First-principles data

Q: What does PBE give for a slab model of the (010) surface of CoTe2 (~9 Å thick, outermost Te replaced by S)?
A: The density of states within about 0.2 eV of the Fermi energy is 0.861 states/eV per atom.